Cu₃Te in #221 by HISS+SOC -> computed band gap 0.00 eV
Al₂NP in #156, at p = 4.5 GPa by PBEsol -> computed band gap 0.00 eV
Ag₂HgSiO₄ in #121 by HSE06 (remark: doubtful) -> computed band gap 1.04 eV
PbZn₄SeTe₄ in #160, at the lattice parameters of CdZn₄SeTe₄ by AM05 -> computed band gap 0.68 eV